Simulation summary

| formula | space group | case | method | remark | result |
|---|---|---|---|---|---|
| low-density a-InGaZnO$_4$ (ρ = 4.75 g/cm³) | - | Ga atom (bonded to 4 O at 1.81 to 1.91 Å) (the 3rd highest in coupling of 3 such), quenched structure 6, no defects | DFT (r2SCAN) | such values missed their lab check; a learned potential made the glass | ⁷¹Ga quadrupole coupling constant (C_Q) -15.4 MHz; asymmetry parameter η of the electric field gradient tensor 0.72 |
| bare (0001) face of ruthenium | - | reaction C6H6 → C6H5* + H* (by C-H scission), supercell area of 1.01 nm² | r2SCAN+rVV10 | not checked against measurements | reaction energy from the separated reactants to the adsorbed products -2.45 eV |
| PdSi | Pnma | Pd vacancy | PBEsol + transition-state theory with r2SCAN vibrations | the same calculation in r2SCAN missed its lab check on diffusion in compounds; a lower path may exist | log10 of the defect diffusion coefficient along the a axis in cm²/s at 300 °C -21.4 |
| (2×1)-reconstructed Si(100) carrying one H on every dimer atom | - | etch step (*Ge)(*Si)(*SiH)SiF + HF(g) + H2O(g) → (*Ge)(*SiH)SiF2 + *SiH + H2O(g) (HF breaking the Si-Si back bond, with H2O as the proton's relay; Ge in place of one of the site's Si neighbours), cell area 1.18 nm² | rev-vdW-DF2//r2SCAN+rVV10 | r2SCAN+rVV10 missed its lab check on barriers; a higher saddle may lie on the way; the saddle covers only a later part of the step | forward activation barrier starting from the adsorbed reactant 1.18 eV; ΔE$_{TS}$ (relative to the separated reactants) 0.39 eV |